DFT-r2SCAN predicts that GaZr$_{4}$P$_{2}$Se$_{4}$ [P2/m] has a volume of 23 Å³ per atom.
DFT-r2SCAN predicts that LaHfTaO6 [Pna21] has a volume of 13 Å³ per atom.
r2SCAN+rVV10 gives Pr2CoSi [R3m] a volume of 26 Å³ per atom.
DFT-r2SCAN gives Ni$_{5}$Cu$_{10}$BN [P3m1] a volume of 11 Å³ per atom.